Q: What does ωB97M-V/SMD//B3LYP-D4 with no outer waters give for [Cu(CH4N2O)(H2O)5]²⁺ in aqueous solution (octahedral, doublet, ligand bound by 1 carbonyl O; ligand, in any protonation state: urea)?
A: The HOMO energy is -10.456 eV, the LUMO energy (may be a diffuse state) is -0.981 eV, the continuum solvation energy is -841.8 kJ/mol and the dipole moment (about the center of mass) is 4.24 D.